Q: What does PBEsol ΔSCF on r2SCAN+rVV10 geometries give for a Cl atom (in Cl3Hf; bonded to Hf, and to Hf of the surface) of reacted HfCl4 (split into Cl3Hf (on Hf and O) and Cl (on Hf)) on bare amorphous HfO2 (coverage 0.84 per nm²) (remark: not checked against measurements; one small patch, and a learned potential made the glass; other products may be lower)?
A: The Cl 2p3/2 binding energy minus that of Cl bonded to Hf in gaseous HfCl4 is -1.12 eV.

Task: estimate the r2SCAN ΔSCF on r2SCAN+rVV10 geometries result for a Cl atom (bonded to Al, and to Al of the surface; Cl-Al 2.56 Å, Cl-surface Al 2.21 Å) of intact adsorbed AlCl3 on AlN(0001), with three F for every four top Al atoms (coverage 1.00 per nm²) (remark: not checked against measurements; the slab has an unscreened polarization field; partly dissociated, with a bond stretched by over 18%; at best metastable, as a reacted form is lower; a bond of the surface opens).
Answer: Cl 2p3/2 binding energy minus that of Cl bonded to Al in gaseous AlCl3 -1.13 eV, initial-state contribution to the Cl 2p3/2 core-level shift relative to Cl bonded to Al in gas-phase AlCl3 0.32 eV and final-state term of ΔBE(Cl 2p3/2) vs. gas-phase AlCl3 (reference Cl bonded to Al) -1.45 eV

Q: What does r2SCAN ΔSCF on r2SCAN+rVV10 geometries give for a Cl atom (bonded to Mo, and to Zr of the surface; one of 2 alike) of intact adsorbed MoOCl4 on hydroxylated m-ZrO2(-111) slab with 4.5 bridge-bonded OH per nm² of surface (coverage 0.75 × 10¹⁴ cm⁻²) (remark: not checked against measurements; a bond of the surface opens)?
A: The Cl 2p3/2 binding energy minus that of Cl bonded to Mo in gaseous MoOCl4 is -2.72 eV, the initial-state contribution to the Cl 2p3/2 core-level shift relative to Cl bonded to Mo in gas-phase MoOCl4 is -1.85 eV and the final-state term of ΔBE(Cl 2p3/2) vs. gas-phase MoOCl4 (reference Cl bonded to Mo) is -0.87 eV.

Task: estimate the HSE06 ΔSCF on r2SCAN+rVV10 geometries result for a Cl atom (bonded to Si of the surface; one of 2 alike) of reacted MoCl5 (split into Cl3Mo (on Si) and 2 × Cl (on Si)) on clean (100) surface of silicon with p(2×2) ordering of buckled dimers (coverage 0.85 × 10¹⁴ cm⁻²) (remark: not checked against measurements; other products may be lower).
Answer: Cl 2p3/2 binding energy minus that of Cl bonded to H in gaseous HCl -3.42 eV

Task: estimate the HSE06 ΔSCF on r2SCAN+rVV10 geometries result for a Cl atom (bonded to Cu of the surface) of reacted Si(nPr)Cl3 (split into C3H7Cl2Si (on Cu and O) and Cl (on Cu)) on bare Cu2O(111) (coverage 0.81 per nm²) (remark: not checked against measurements; another termination may be more stable; the surface is metastable, as it has a lower form; includes a rearrangement of the slab; other products may be lower).
Answer: Cl 2p3/2 core-level binding energy shift relative to Cl bonded to Si in Si(nPr)Cl3 vapor -3.06 eV

Task: estimate the PBEsol ΔSCF on r2SCAN+rVV10 geometries result for a Cl atom (bonded to W) of intact adsorbed WOCl4 on clean Mo(110) surface (coverage 0.89 × 10¹⁴ cm⁻²) (remark: not checked against measurements; partly dissociated, with a bond stretched by over 18%; at best metastable, as a reacted form is lower; a charge-transfer final state, so the main line may lie higher).
Answer: BE(Cl 2p3/2) + Φ(adsorbate-free surface) − BE(Cl 2p3/2, Cl bonded to W in WOCl4 gas) -3.44 eV

Q: What does HSE06 ΔSCF on r2SCAN+rVV10 geometries give for a Cl atom (bonded to Mo; accepting an H bond from O; one of 4 alike) of intact adsorbed MoOCl4 on (001)-oriented anatase TiO2 after surface hydroxylation (4.7 × 10¹⁴ terminal OH groups/cm²) (coverage 0.78 × 10¹⁴ cm⁻²) (remark: not checked against measurements; the real surface's full reconstruction is left out)?
A: The Cl 2p3/2 binding energy minus that of Cl bonded to Mo in gaseous MoOCl4 is -1.38 eV.

Task: estimate the PBEsol ΔSCF on r2SCAN+rVV10 geometries result for a Cl atom (bonded to Ga of the surface) of reacted SiHCl3 (split into Cl2HSi (on Ga and N) and Cl (on Ga)) on clean GaN(10-10) slab (coverage 1.01 × 10¹⁴ cm⁻²) (remark: not checked against measurements; other products may be lower).
Answer: Cl 2p3/2 binding energy minus that of Cl bonded to Si in gaseous SiHCl3 -3.02 eV